Calculated properties

When solid Ti(C18H15As)2Cl4 (C18H15As has SMILES c1ccc([As](c2ccccc2)c2ccccc2)cc1) (molecular crystal, space group P-1, 1 formula unit per primitive cell, an ordered model of a disordered crystal) is calculated with PBE0-D4//rev-vdW-DF2 (remark: the same calculation in rev-vdW-DF2 missed its lab check on differences between like compounds), the static-lattice sublimation energy is 239.8 kJ/mol, the enthalpy of sublimation at 298 K is 236.0 kJ/mol and the D4 vdW part of the vibrationless sublimation energy is 252.8 kJ/mol.

When solid La(C5HMe4)3 (C5HMe4 has SMILES Cc1c(C)c(C)[cH-]c1C) (molecular solid, R$\bar{3}$, 2 f.u. per primitive cell, assumed isostructural with the cerium analogue) is calculated with r2SCAN+rVV10//rev-vdW-DF2 (remark: the same calculation in rev-vdW-DF2 missed its lab check on differences between like compounds), the static-lattice sublimation energy is 160.1 kJ/mol and the enthalpy of sublimation at 298 K is 156.1 kJ/mol.

We ran rev-vdW-DF2 on the sublimation 1/2 Ba2(C9H19N4)4(s) → BaC18H38N8(g) (C9H19N4 has SMILES CC(=CC(C)=NN(C)C)[N-]N(C)C) (molecular crystal, space group P-1, 1 formula unit per primitive cell) (remark: this method missed its lab check on differences between like compounds; this functional's sublimation energies depend on the pseudopotentials) and found that its static-lattice sublimation energy is 192.6 kJ/mol and its enthalpy of sublimation at 298 K is 186.0 kJ/mol.

We ran r2SCAN+rVV10//rev-vdW-DF2 on the sublimation Ga2(C6H15OSi)4H2(s) → Ga2(C6H15OSi)4H2(g) (C6H15OSi has SMILES CC(C)(C)[Si](C)(C)[O-]) (molecular crystal, space group Pbcn, 4 formula units per primitive cell, hypothetical packing copied from the Al analogue) (remark: the same calculation in rev-vdW-DF2 missed its lab check on differences between like compounds) and found that its static-lattice sublimation energy is 157.9 kJ/mol and its sublimation enthalpy at 298 K, estimated as the static lattice energy magnitude minus 2RT is 153.0 kJ/mol.

We ran r2SCAN-D4//rev-vdW-DF2 on solid Mn(C5H5)(C3F4)(CO)2 (C3F4 has SMILES FC(F)=C=C(F)F) (molecular crystal, space group P$\bar{1}$, Z = 2 in the primitive cell) (remark: the same calculation in rev-vdW-DF2 missed its lab check on differences between like compounds) and found that its static-lattice sublimation energy is 91.6 kJ/mol, its enthalpy of sublimation at 298 K is 86.2 kJ/mol and its D4 vdW part of the vibrationless sublimation energy is 48.5 kJ/mol.

When solid B3N3Cl6 (SMILES ClB1N(Cl)B(Cl)N(Cl)B(Cl)N1Cl) (molecular crystal, space group R3, 1 formula unit per primitive cell) is calculated with r2SCAN-D4//rev-vdW-DF2 (remark: the same calculation in rev-vdW-DF2 missed its lab check on differences between like compounds), the static-lattice sublimation energy is 95.2 kJ/mol, the enthalpy of sublimation at 298 K is 90.4 kJ/mol and the D4 vdW part of the vibrationless sublimation energy is 56.3 kJ/mol.

We ran rev-vdW-DF2 on solid Mn(hmds)2(thf)2 (molecular crystal, space group P21/c, Z = 4 in the primitive cell) (remark: this method missed its lab check on differences between like compounds; this functional's sublimation energies depend on the pseudopotentials) and found that its static-lattice sublimation energy is 153.4 kJ/mol, its sublimation enthalpy at 298 K, estimated as the static lattice energy magnitude minus 2RT is 148.4 kJ/mol, its crystal dissociation energy into unrelaxed monomers is 163.2 kJ/mol and its monomer relaxation energy E(optimized) − E(crystal geometry) is -9.8 kJ/mol.

When solid Ir(C9H15O2)3 (C9H15O2 has SMILES CCCCC(C(C)=O)=C(C)[O-]) (molecular solid, P$\bar{1}$, 2 f.u. per primitive cell, assumed isostructural with the cobalt analogue) is calculated with r2SCAN-D4//rev-vdW-DF2 (remark: the same calculation in rev-vdW-DF2 missed its lab check on differences between like compounds), the static-lattice sublimation energy is 179.6 kJ/mol, the sublimation enthalpy at 298 K, estimated as the static lattice energy magnitude minus 2RT is 174.7 kJ/mol and the D4 vdW part of the vibrationless sublimation energy is 127.7 kJ/mol.